Ge(111), with one Cl on each top Ge atom, after adsorbing 7.2 O per nm² (1.25 nm² cell) was studied in r²SCAN+rVV10 (remark: a rebuilt layer, which a real surface needn't reach; from a provisional projection), where its mean ICOHP per O–Ge bond for added O coordinated to 2 Ge and lying more than 0.6 Å below at least one of them equals -7.48 eV and its bond order (ICOBI) averaged over the bonds from added O to its Ge neighbours (2 bonded, one or more over 0.6 Å higher than the O) equals 0.77.